First-principles data

crystal	symmetry	system	method	remark	result
cubic Y2O3	Ia-3, No. 206	phosphorus interstitial defect, in the lowest form on its migration path	DFT (r2SCAN)	a rival form or path lies close; not checked against measurements	lowest principal value of the elastic dipole (positive if it expands the crystal) (charge -1, Fermi level at the valence band top) 4.0 eV; middle principal value of the elastic dipole (positive if it expands the crystal) (charge -1, Fermi level at the valence band top) 13.6 eV; highest principal value of the elastic dipole (positive if it expands the crystal) (charge -1, Fermi level at the valence band top) 29.7 eV
HfO2	Pca21	Sc on Hf's site next to a vacancy of O, in its lowest form at each charge	DD-r²SCAN	the supercell may bias an open shell's anisotropy; not checked against measurements	lowest principal value of the elastic dipole (positive if it expands the crystal) (charge 0) -3.6 eV; middle principal value of the elastic dipole (positive if it expands the crystal) (charge 0) -0.7 eV; highest principal value of the elastic dipole (positive if it expands the crystal) (charge 0) 1.6 eV
wurtzite BeO	-	gold interstitial defect, in the lowest form on its migration path	hybrid DFT (HSE06)	a rival form or path lies close; not checked against measurements	lowest principal value of the elastic dipole (positive if it expands the crystal) (charge +1, Fermi level at the valence band top) 28.2 eV; middle principal value of the elastic dipole (positive if it expands the crystal) (charge +1, Fermi level at the valence band top) 36.4 eV; highest principal value of the elastic dipole (positive if it expands the crystal) (charge +1, Fermi level at the valence band top) 43.2 eV
θ-Al2O3	C2/m	Ga on Al's site next to a vacancy of O, in its lowest form at each charge	DD-r²SCAN	not checked against measurements	lowest principal value of the elastic dipole (positive if it expands the crystal) (charge 0) -6.1 eV; middle principal value of the elastic dipole (positive if it expands the crystal) (charge 0) 1.5 eV; highest principal value of the elastic dipole (positive if it expands the crystal) (charge 0) 2.8 eV